First-principles data

When the cyclo[CH(SiI)CHCHCHCH]* → cyclo[CH(Si)CHCHCHCH]* + I* step on NiSi(010) (mixed Ni/Si termination, axes b < a < c) is calculated with RPBE//rev-vdW-DF2 (remark: not checked against measurements), the Δ_rE for separately adsorbed species is 0.08 eV.